Q: What does RPBE give for Cu/Ni(100), single adatom at a close-packed step (remark: the same calculation in r2SCAN+rVV10 missed its lab check on barriers)?
A: The diffusion barrier for hops on the terrace above the step is 0.482 eV, the ledge diffusion barrier, hopping at the foot of the step is 0.292 eV, the descent saddle-point energy for the hop mechanism, relative to the upper-edge adsorption site is 0.670 eV, the Ehrlich-Schwoebel (ES) barrier, hopping mechanism, as descent saddle minus terrace saddle is 0.183 eV, the push-out barrier for step descent, from the upper edge is 0.937 eV and the excess energy of the exchange-descent transition state over the terrace-diffusion transition state is 0.450 eV.

Q: What does r2SCAN+rVV10 give for In/Cu(100), single adatom at a close-packed step (remark: this method missed its lab check on barriers)?
A: The diffusion barrier for hops on the terrace above the step is 0.268 eV, the ledge diffusion barrier, hopping at the foot of the step is 0.179 eV, the descent saddle-point energy for the hop mechanism, relative to the upper-edge adsorption site is 0.434 eV, the Ehrlich-Schwoebel (ES) barrier, hopping mechanism, as descent saddle minus terrace saddle is 0.231 eV, the push-out barrier for step descent, from the upper edge is 0.555 eV and the excess energy of the exchange-descent transition state over the terrace-diffusion transition state is 0.352 eV.

Task: estimate the DFT (PBEsol) result for Mg/Ir(100), single adatom at a close-packed step (remark: the same calculation in r2SCAN+rVV10 missed its lab check on barriers).
Answer: diffusion barrier for hops on the terrace above the step 0.625 eV, ledge diffusion barrier, hopping at the foot of the step 0.415 eV, descent saddle-point energy for the hop mechanism, relative to the upper-edge adsorption site 0.986 eV and Ehrlich-Schwoebel (ES) barrier, hopping mechanism, as descent saddle minus terrace saddle 0.418 eV

Task: estimate the DFT (PBEsol) result for a single Bi adatom at a close-packed step of Ag(100) (remark: the same calculation in r2SCAN+rVV10 missed its lab check on barriers).
Answer: diffusion barrier for hops on the terrace above the step 0.700 eV, ledge diffusion barrier, hopping at the foot of the step 0.329 eV, descent saddle-point energy for the hop mechanism, relative to the upper-edge adsorption site 1.138 eV, Ehrlich-Schwoebel (ES) barrier, hopping mechanism, as descent saddle minus terrace saddle 0.408 eV, push-out barrier for step descent, from the upper edge 0.544 eV and excess energy of the exchange-descent transition state over the terrace-diffusion transition state -0.186 eV

Task: estimate the RPBE result for a single palladium adatom at the B-type step edge, with its triangular microfacet, on aluminum (111) (remark: the same calculation in r2SCAN+rVV10 missed its lab check on barriers; the adatom is metastable, as it's lower once it enters or rearranges the surface).
Answer: diffusion barrier for hops on the terrace above the step 0.051 eV, ledge diffusion barrier, hopping at the foot of the step 0.535 eV, descent saddle-point energy for the hop mechanism, relative to the upper-edge adsorption site 0.532 eV, Ehrlich-Schwoebel (ES) barrier, hopping mechanism, as descent saddle minus terrace saddle 0.401 eV, push-out barrier for step descent, from the upper edge 0.073 eV and excess energy of the exchange-descent transition state over the terrace-diffusion transition state -0.059 eV

Q: What does DFT (PBEsol) give for a single Ru adatom at a type-A step edge (square microfacet) of Ru(0001) with every third edge atom replaced by Cu (remark: the same calculation in r2SCAN+rVV10 missed its lab check on barriers; a lower route may have been missed; the added element's arrangement is assumed)?
A: The diffusion barrier for hops on the terrace above the step is 0.867 eV, the ledge diffusion barrier, hopping at the foot of the step is 1.701 eV and the push-out barrier for step descent, from the upper edge is 0.533 eV.

Task: estimate the DFT (PBEsol) result for Nb/Mo(110), single adatom at a close-packed step (remark: the same calculation in r2SCAN+rVV10 missed its lab check on barriers).
Answer: diffusion barrier for hops on the terrace above the step 0.489 eV, ledge diffusion barrier, hopping at the foot of the step 0.570 eV, descent saddle-point energy for the hop mechanism, relative to the upper-edge adsorption site 1.545 eV, Ehrlich-Schwoebel (ES) barrier, hopping mechanism, as descent saddle minus terrace saddle 1.445 eV, push-out barrier for step descent, from the upper edge 0.646 eV and excess energy of the exchange-descent transition state over the terrace-diffusion transition state 0.546 eV

Task: estimate the r2SCAN+rVV10 result for the isolated Mg adatom on Rh(111) at an A step (square microfacet) (remark: this method missed its lab check on barriers; the slab's magnetism may be an artefact).
Answer: diffusion barrier for hops on the terrace above the step 0.083 eV, ledge diffusion barrier, hopping at the foot of the step 0.305 eV, descent saddle-point energy for the hop mechanism, relative to the upper-edge adsorption site 0.449 eV, Ehrlich-Schwoebel (ES) barrier, hopping mechanism, as descent saddle minus terrace saddle 0.488 eV, push-out barrier for step descent, from the upper edge 0.920 eV and excess energy of the exchange-descent transition state over the terrace-diffusion transition state 0.960 eV